First-principles data

| crystal | symmetry | system | theory | remark | result |
|---|---|---|---|---|---|
| HfSSe₃Sn | - | freestanding sheet, +3% in-plane biaxial strain | HSE06 | doubtful | electron affinity 5.71 eV |
| ordered CdS₀.₅Se₀.₅ | P3m1 | (101̄0) in-plane biaxial strain of +0.8% | PBE | - | hole mass (harmonic mean over directions) 0.277 m_e; energy relative to the unstrained cell 0.572 meV/atom; mean in-plane stress, positive in tension 0.559 GPa |